Task: estimate the B3LYP-D4/C-PCM result for the second intermediate in the aqueous cleavage of the Si-O bond of Si(OSiH3)2(OH)-OSiH3 (a cluster model of SiO2) by HF with H3PO4 (3 further explicit waters, etchant at 1 mol/L, its parts already together, associative path; at this point: adduct).
Answer: Si(central)–O(leaving) bond length 1.961 Å, interatomic distance between Si and F in the new bond 1.680 Å and ∠(new bond, bond to LG) 175 degrees

Q: What does B3LYP-D4/C-PCM give for the third transition state in the aqueous cleavage of the Si-O bond of Si(OH)3-OSiH3 (a cluster model of SiO2) by H3PO4 with H3O⁺ (3 further explicit waters, etchant at 1 mol/L, its parts already together, associative path; at this point: Si-O breaks and H transfer)?
A: The Si(central)–O(leaving) bond length is 2.110 Å and the absolute value of the imaginary frequency is 241 cm⁻¹.